Calculated properties

FeIr$_4$Zn, (110)-oriented slab, t ≈ 8 Å, outermost Fe atoms replaced with Os; BEEF-vdW; vacuum work function: 5.50 eV
wolframite-type FeMoO4 [P2/c], (110) surface, 7.1 Å film; r2SCAN (remark: doubtful); vacuum work function: 5.61 eV
Mn$_4$NbP$_2$ [P4$_2$/mnm, No. 136], (1 0 0) face, 13.4 Å thick; PBEsol (remark: doubtful); vacuum work function: 4.21 eV
ZrNiAl-type AlGdPd, (10-10) face, 18.5 Å thick; HSE06; vacuum work function: 2.89 eV
AgBaCuSb$_2$, (100)-oriented slab, slab thickness of about 7 Å, indexed in the ordered cell, Cu atoms nearest the surface replaced with Au; r2SCAN; vacuum work function: 3.98 eV
Ni2Zn2Ge, (10-10) film, about 14 Å thick (on the ordered crystal's own axes); HSE06; vacuum work function: 4.35 eV
CaS$_2$Y [P4/mmm, No. 123], (1 1 0) face, 11.0 Å thick; HSE12s (remark: doubtful); vacuum work function: 1.84 eV
Au$_2$Ba$_2$Sn [Immm, No. 71], (0 1 0) face, 12.8 Å thick; BEEF-vdW; vacuum work function: 3.40 eV
AlCaMgPt$_2$ [I-4m2, No. 119], (1 0 0) face, 12.3 Å thick; PBEsol; vacuum work function: 3.70 eV
corundum-type V2O3 [R-3c], (10-11) surface, 4.0 Å film; r2SCAN; vacuum work function: 4.15 eV; vs experiment: V2O3 (R-3c): work function = 4.9 eV (photoemission spectroscopy)
As$_2$Ge$_2$Sr, neutral arsenic monovacancy ($\mathrm{V_{As}}$) in a sheet, periodic cell with 35 atoms; PBEsol (remark: doubtful); vacuum work function: 4.27 eV
FeMn [P-6m2, No. 187], (11-20) face, 4.9 Å thick; PBEsol+SOC (remark: doubtful); vacuum work function: 4.05 eV
Mg2TiAu3 [P4/mmm], (110) surface, 8.9 Å film; HSE06; vacuum work function: 4.02 eV
AgRu$_5$Sc$_6$ [Immm, No. 71], (0 0 1) face, 20.2 Å thick; WC; vacuum work function: 3.67 eV
La$_2$Mg$_2$NSb$_2$ [I4/mmm, No. 139], (0 0 1) face, 8.0 Å thick; r2SCAN+SOC; vacuum work function: 1.72 eV
La2Pd2Te [P4/mbm], (100) surface, 7.8 Å film; r2SCAN; vacuum work function: 2.63 eV
BaZn, (110) film, about 11 Å thick, with Zr for the outermost Ba; optB88-vdW; vacuum work function: 3.36 eV
AlPd$_2$ [Pnma, No. 62], (0 0 1) face, 15.6 Å thick; HSE06; vacuum work function: 4.42 eV
TiAu4 [I4/m], (100) surface, 9.7 Å film; MS-B86bl; vacuum work function: 4.92 eV
CuPY [I4$_1$md, No. 109], (1 1 0) face, 6.9 Å thick; HSE06; vacuum work function: 3.34 eV
Ag$_5$Zr$_3$, (110)-oriented slab, t ≈ 7 Å, outermost Ag atoms replaced with Au; optB88-vdW; vacuum work function: 4.03 eV
Fe$_3$Ir [R-3m, No. 166], (0001) face, 3.4 Å thick; PBEsol; vacuum work function: 4.32 eV
AgAu$_3$Zn$_4$ [R-3m, No. 166], (11-20) face, 11.0 Å thick; WC; vacuum work function: 4.66 eV
MnMoNbTa [F-43m, No. 216], (1 1 0) face, 6.6 Å thick; HSE06; vacuum work function: 4.62 eV
IrPtW$_2$ [P4/mmm, No. 123], (1 1 0) face, 3.9 Å thick; HSE12s; vacuum work function: 4.68 eV
CaLa$_2$P [R-3m, No. 166], (11-20) face, 8.0 Å thick; r2SCAN+SOC; vacuum work function: 2.73 eV
GeHfTa [P4/nmm, No. 129], (0 0 1) face, 14.8 Å thick; HSE06; vacuum work function: 2.77 eV
CaPt$_5$Y$_4$, (101)-oriented slab, around 10 Å thick, {510} surface in the parent cubic setting, substitutional Au on the outermost Pt sites; PBEsol; vacuum work function: 3.65 eV
Fe$_2$NiPt [I4/mmm, No. 139], (1 0 0) face, 3.6 Å thick; r2SCAN; vacuum work function: 4.68 eV
BaZn2Sb2, (100) film, about 13 Å thick (on the ordered crystal's own axes), with Cu for the outermost Zn; optB88-vdW; vacuum work function: 3.91 eV
Cu$_2$P [P4/nmm, No. 129], (1 0 0) face, 10.9 Å thick; mBEEF (remark: doubtful); vacuum work function: 5.15 eV
Ag$_4$AlAu$_5$ [P4/mmm, No. 123], (1 1 0) face, 8.3 Å thick; HSE06; vacuum work function: 4.48 eV